Computed values

Within r2SCAN+SOC, the (010) surface of Sc5SeS5 in P-1 (16.4 Å film) (remark: doubtful: it includes the strain energy of another functional's geometry) is found to have a specific surface energy of 1.53 J m⁻².

Within LDA, Sn substituting for Al in Mg2AlBiO6 in R3 (1 in 4) is found to have a calculated largest gap near EF of 2.181 eV and a calculated HOMO-LUMO energy gap ΔEHL of 0.000 eV.

GdCsTe₄ (100) in P4/nbm, #125 (10.2 Å film) was studied in HISS, where its ionization energy equals 5.01 eV.

ZrTiVSe6 in Cm was studied in HSE06+D3(BJ), where its mean atomic volume equals 21.7 Å^3/atom.

The Mg_Ag defect (6-fold site) in Ag₅La in P6/mmm, #191 (1 in 30) was studied in r²SCAN (remark: doubtful), where its substitution energy E_sub equals -0.06 eV.

MnSe in I-4m2 was studied in PBEsol+DMFT, where its largest paramagnetic-state d-shell local moment at long times equals 4.746 Bohr magnetons and its highest instantaneous on-site magnetic moment of the d electrons equals 4.772 Bohr magnetons.

Within rVV10, a two-dimensional (2D) nanosheet of SnCu₂Cl₆ in R-3, #148 (2 layers) is found to have a calculated direct band gap of 0.337 eV.

Within r2SCAN+SOC, the Sr_Pt× defect (4-fold site) in AuPt₃Sr₂As₄ in P-4m2, #115 (40-atom cell, from the pure elements) (remark: doubtful: it includes the strain energy of another functional's geometry) is found to have an E_f of -0.58 eV.

Cl substituting for Se (site 1 of 3) in Ag3BiSe4 in Pmn21 (1 in 16) was studied in r²SCAN, where its lattice parameter along the a axis equals 8.451 Å, its b-axis length equals 7.587 Å, its lattice constant c equals 7.056 Å, its average of the 4 shortest interatomic distances from the doping site equals 2.797 Å and its change in average atomic volume equals -0.172 %.

Within HISS, a slab model of the (100) surface of NiBaO₂ (about 14 Å thick, with Se for the outermost O) is found to have a total magnetic moment per atom of 0.00 μ_B/atom.

The Ga_In× defect (site 1 of 2) in GaIn₃Sc₂N₆ in C2/m, #12 (36-atom cell) was studied in HSE06, where its calculated largest gap near EF equals 1.555 eV and its calculated HOMO-LUMO energy gap ΔEHL equals 1.555 eV.

NdKS₂ in R-3m, #166 was studied in PBEsol+SOC, where its maximum site-projected spin moment equals 2.866 Bohr magnetons and its largest absolute orbital contribution to an atom's magnetic moment equals 2.068 Bohr magnetons.

Within LDA, a neutral Sb-on-Ga antisite (next to 4 P) in Ga8P5Sb3 in R3 (32-atom cell, from the pure elements) (remark: doubtful: it includes the strain energy of another functional's geometry) is found to have an E_f of 0.66 eV.

Within r2SCAN+SOC, AgAuLaGe₂ (100) in I-4m2, #119 (8.7 Å film) (remark: doubtful: it includes the strain energy of another functional's geometry) is found to have a specific surface energy of 1.17 J m⁻².

The Mn_Zr× defect in ZrMnCuS₄ in Imma, #74 (28-atom cell, from the pure elements) was studied in GAM (remark: doubtful: it includes the strain energy of another functional's geometry), where its E_f equals 2.35 eV.

Within r²SCAN, the V_Ge× defect (5-fold site) in SnZn₄La₂Ge₃ in P-4m2, #115 (30-atom cell) is found to have an avg. 1NN radial relaxation around the defect (+ outward, − inward) of -0.567 Å and a maximum host-atom displacement of 2.091 Å.

NpSe₃ in P2₁/m, #11 was studied in rVV10, where its N(E) within ~0.2 eV of EF equals 0.696 states/eV per atom, its DOS spin polarization near EF equals 99.99 % and its maximum site-projected spin moment equals 3.124 Bohr magnetons.

Ga₂Au₂CaSr (11-20) in P-3m1, #164 (4.6 Å film) was studied in PBEsol, where its work function φ equals 3.31 eV.

The (010) surface of Ti2VSi3 in Amm2 (7.5 Å film) was studied in PBEsol, where its work function φ equals 4.48 eV.

Within HSE06, Cu₃Na₃P₂Se₇S in P1, #1 (remark: doubtful: it includes the strain energy of another functional's geometry) is found to have a mixing enthalpy with respect to P1 Na₃Cu₃P₂S₈ and P1 Na₃Cu₃P₂Se₈ of 1.166 meV per atom.

Within r²SCAN, a neutral Bi-on-Ca antisite in Ca2GaBi4 in I4/mmm (28-atom cell) is found to have a N(E) within ~0.4 eV of EF of 0.400 states/eV per atom.

Within MACE-MPA-0 (machine-learned potential), PdSmP in P6₃/mmc, #194 is found to have a mean atomic volume of 19.8 Å^3/atom.

PtPd₅ScMg in I2₁2₁2₁, #24 was studied in HSE06, where its E_form equals -0.83 eV per atom.

Ba₂SiO₂S₂ in P2₁/m, #11 was studied in LDA, where its hole effective mass (harmonic mean over directions) equals 1.227 m0.

Sn₂Cu₂Pr in P4/nmm, #129 was studied in r²SCAN, where its N(E) within ~0.2 eV of EF equals 1.520 states/eV per atom, its DOS spin polarization near EF equals 73.24 % and its maximum site-projected spin moment equals 2.351 Bohr magnetons.

Within r²SCAN, the (100) surface of MgAuZn2 in I4/mmm (8.1 Å film) is found to have a work function φ of 4.06 eV.

Within PBEsol, Ge₅SiC₂ in Pm, #6 is found to have a mean atomic volume of 17.0 Å^3/atom.

Within r²SCAN, CdLi₂GeO₄ in Pmn2₁, #31 is found to have a median optical excitation energy of 9.985 eV.

Within r2SCAN+SOC, the Au_Bi× defect in BiSnAg₂Au₂ in I4mm, #107 (30-atom cell) is found to have a N(E) within ~0.4 eV of EF of 0.340 states/eV per atom.

Within HSEsol, the Co_Cu defect in SnCdCu₂SeTe₃ in Cm, #8 (1 in 8) (remark: doubtful: the moment doesn't fit the electron count, so bands are partly filled on this k-mesh) is found to have a calculated largest gap near EF of 0.443 eV, a calculated HOMO-LUMO energy gap ΔEHL of 0.000 eV, a net spin magnetic moment per cell of 2.999 Bohr magnetons and a maximum site-projected spin moment of 2.431 Bohr magnetons.

Within HSE06, a slab model of the (10-10) surface of dihafnium silicide (Hf₂Si) (about 12 Å thick, with Ta for the outermost Hf) is found to have a N(E) within ~0.2 eV of EF of 0.527 states/eV per atom.

Within PBEsol, the Ga_Zn defect (site 1 of 2) in SnZn₆Ag₆ in C2/m, #12 (1 in 12) is found to have a substitution energy E_sub of 0.06 eV.